According to r2SCAN, In2GaP3 (space group P3m1, trigonal) has a shear modulus (Hill average) of 39.14 GPa, a Young's modulus (Hill average) of 99.54 GPa, an elastic constant C11 of 129.7 GPa, an elastic constant C12 of 45.27 GPa and an elastic constant C13 of 39.24 GPa. According to SevenNet-l3i5 (machine-learned potential), Ba2ScTaO6 (space group P4/mmm, tetragonal) (remark: without LO-TO splitting) has a highest zone-center phonon of 716 cm⁻¹. According to PBEsol, dhcp Al (remark: doubtful) has a mean Fermi velocity of 12.66 10⁵ m/s. According to HSE06, a 2D slab of ZrSSe (remark: doubtful) has an ionization energy of 6.30 eV.